Computed values

1. adsorbate-free Pt(111), one impact of a neutral 6.8 eV Xe atom, projectile launched 30° from the normal, aimed to miss one top-layer platinum atom by 1.27 Å and another by 1.59 Å, 0 K substrate, depths taken from the highest host atom, negative above it: r2SCAN molecular dynamics (remark: one trajectory, not a mean) instantaneous separation r between the projectile and its nearest neighbour at 120.9 fs 2.40 angstrom, instantaneous separation r between the projectile and its nearest neighbour at 156.9 fs 2.59 angstrom, instantaneous separation r between the projectile and its nearest neighbour at 192.9 fs 3.03 angstrom, instantaneous separation r between the projectile and its nearest neighbour at 228.9 fs 3.48 angstrom, instantaneous separation r between the projectile and its nearest neighbour at 300.9 fs 4.37 angstrom, instantaneous separation r between the projectile and its nearest neighbour at 336.9 fs 4.74 angstrom
2. adsorbate-free W(100), one impact of a neutral 15 eV He atom, 0° off-normal, 0 K slab, initial line of flight 1.81 and 1.89 Å from two W atoms of the top layer, depth z positive into the slab from the outermost host atom: r2SCAN molecular dynamics (remark: one trajectory, not a mean) instantaneous separation r between the projectile and its nearest neighbour at 16.3 fs 1.37 angstrom, instantaneous separation r between the projectile and its nearest neighbour at 19.9 fs 1.56 angstrom, instantaneous separation r between the projectile and its nearest neighbour at 46.5 fs 1.25 angstrom, instantaneous separation r between the projectile and its nearest neighbour at 56.4 fs 1.29 angstrom, instantaneous separation r between the projectile and its nearest neighbour at 124.6 fs 1.79 angstrom, instantaneous separation r between the projectile and its nearest neighbour at 195.7 fs 1.73 angstrom
3. Si(100)-(2×1), with one F on each dimer atom, one impact of a neutral 25 eV Ar atom, incident along the normal, on a line that passes 1.31 Å from Si 2.5 Å below the top and 0.63 Å from Si 3.9 Å below the top, slab at 0 K, depths below the host's highest atom, negative above it: r2SCAN molecular dynamics (remark: one trajectory, not a mean) instantaneous separation r between the projectile and its nearest neighbour at 37.4 fs 2.67 angstrom, instantaneous separation r between the projectile and its nearest neighbour at 43.9 fs 2.26 angstrom, instantaneous separation r between the projectile and its nearest neighbour at 54.1 fs 1.79 angstrom, instantaneous separation r between the projectile and its nearest neighbour at 69.5 fs 1.81 angstrom, instantaneous separation r between the projectile and its nearest neighbour at 215.6 fs 2.40 angstrom, instantaneous separation r between the projectile and its nearest neighbour at 377.6 fs 2.88 angstrom
4. bare monoclinic HfO2(-111), one impact of a neutral 5 eV O atom, incident along the normal, on a line that passes 0.80 Å from O 1.2 Å below the top and 1.59 Å from Hf 1.2 Å below the top, slab at 0 K, depths below the host's highest atom, negative above it: r2SCAN molecular dynamics (remark: one trajectory, not a mean) instantaneous separation r between the projectile and its nearest neighbour at 1.2 fs 3.44 angstrom, instantaneous separation r between the projectile and its nearest neighbour at 9.2 fs 3.00 angstrom, instantaneous separation r between the projectile and its nearest neighbour at 17.1 fs 2.60 angstrom, instantaneous separation r between the projectile and its nearest neighbour at 24.8 fs 2.02 angstrom, instantaneous separation r between the projectile and its nearest neighbour at 32.8 fs 1.53 angstrom, instantaneous separation r between the projectile and its nearest neighbour at 40.7 fs 1.22 angstrom
5. (0001)-oriented graphite, one impact of a neutral 56 eV Ar atom, 0° off-normal, 0 K slab, initial line of flight 0.70 and 0.72 Å from two C atoms of the top layer, depth z positive into the slab from the outermost host atom: r2SCAN molecular dynamics (remark: one trajectory, not a mean) instantaneous separation r between the projectile and its nearest neighbour at 27.4 fs 1.91 angstrom, instantaneous separation r between the projectile and its nearest neighbour at 38.1 fs 2.22 angstrom, instantaneous separation r between the projectile and its nearest neighbour at 149.8 fs 2.55 angstrom, instantaneous separation r between the projectile and its nearest neighbour at 326.8 fs 2.50 angstrom, instantaneous separation r between the projectile and its nearest neighbour at 480.6 fs 3.38 angstrom, instantaneous separation r between the projectile and its nearest neighbour at 693.3 fs 4.86 angstrom